First-principles data

Crystal	System	Functional	Remark	Shortest bond from adsorbate C to surface Ru [Å]
CH3 adsorbed on Ru(0001) precovered with 1 ML H in fcc hollows	molecular adsorbate, areal density 0.99 nm⁻²	vdW-DF2	at best metastable, as a reacted form is lower in r2SCAN+rVV10	2.27